Mn3WO6 (R-3) was studied in r²SCAN+U+rVV10, where its enthalpy of formation equals -2.13 eV per atom.
Within r²SCAN+rVV10, Nd3AlSe6 (Cmc21) is found to have an enthalpy of formation of -1.91 eV per atom.